Calculated properties

Q: What does HSE06 on r2SCAN geometries give for an O atom (bonded to 3 Ga at 1.84 to 2.03 Å) (the lower in coupling of 2 such) in am-Ga2O3 (defect-free, quenched sample 1) (remark: such values missed their lab check; a learned potential made the glass)?
A: The ¹⁷O quadrupolar coupling constant C_Q is 4.14 MHz.

Q: What does binary-encounter-Bethe (BEB) theory on Hartree-Fock orbitals with an ωB97M-V threshold give for gaseous ScF2 (name: scandium difluoride) (remark: not checked against measurements; Hartree-Fock's electronic state may differ from DFT's)?
A: The total electron-impact ionization cross section at the peak is 5.37 Å² and the E(σ_max) for electron-impact ionization is 96 eV.

Q: What does harmonic transition-state theory on rev-vdW-DF2 give for SiF* → F* + Si* on Si-terminated PtSi(011) (b < a < c setting) (remark: this method missed its lab check on barriers)?
A: The log10 k_f(200 °C) in s⁻¹ is 4.6, the log10 k_f(300 °C) in s⁻¹ is 6.0, the log10 k_f(400 °C) in s⁻¹ is 7.0 and the log10(k_rev/s⁻¹) at 300 °C, per site at unit coverages is 3.4.

Q: What does rev-vdW-DF2 give for the band of the bend of GeH bonded to three Si (2 modes per cell) at the reacting site before the step H* + H* → H2(g) (at neighbouring atoms of two dimers in one row (Si-H and Ge-H)) on Si(001)-2×1 without spectator adsorbates (2.4 nm² cell)?
A: The mean harmonic wavenumber weighted by IR intensity is 541 1/cm.

Q: What does HSE give for a substitutional nitrogen impurity (N_O) in low-density (4.75 g cm⁻³) amorphous InGaZnO4 (at an O site originally bonded to Ga at 1.88 Å, Zn at 2.01 Å, In at 2.26 Å, In at 2.45 Å) (remark: a learned potential made the glass; not checked against measurements, and a related check on crystals missed; one site in one model)?
A: The reaction energy ΔE for V_O (charge 0) + ½N2 → filled site (charge -1) with E_F at the conduction band minimum (negative if favourable) is -0.64 eV and the reaction energy ΔE for V_O (charge +2) + ½N2 → filled site (charge -1) with E_F at the conduction band minimum (negative if favourable) is -0.78 eV.

Task: estimate the HSE result for wz-AlN:Li,Ta with 16.7% Li and 16.7% Ta as percentages of all cation sites (stress-free, one quasi-random Al32Li8Ta8N48 cell, single domain) (remark: not checked against measurements).
Answer: piezoelectric stress constant e31 -0.50 C m⁻², piezoelectric stress constant e15 -0.09 C m⁻² and e31,f piezoelectric coefficient of a substrate-clamped film -2.92 C m⁻²

Q: What does GGA-PBEsol give for Al-substituted anatase TiO2 with 4 Al on the Ti sublattice and 2 vacancies on the O sublattice per 12 f.u. (lowest arrangement found, stress-free, space group C2/c, the ideal anatase cell's axes a ≤ b) (remark: not checked against measurements)?
A: The a-axis length is 3.510 Å, the cell length b is 3.862 Å, the lattice parameter c is 9.873 Å, the V/Z is 33.27 Å^3 and the largest departure of a unit-cell angle from 90° is 6.0 deg.

Q: What does LAK on r2SCAN geometries give for an O atom (bonded to 1 In, 1 Ga and 2 Zn; 3.77 Å from the defect) at interstitial H (charge +1; as a hydroxyl; nearest metals Zn at 2.3 Å, Zn at 2.4 Å, In at 2.7 Å, In at 2.8 Å and Ga at 2.9 Å) in amorphous In-Ga-Zn-O (In:Ga:Zn = 4:2:3) (remark: such values missed their lab check; a learned potential made the glass; the structure isn't a minimum in HSE06; includes a lasting rearrangement of the glass)?
A: The ¹⁷O quadrupolar coupling constant C_Q is 5.12 MHz.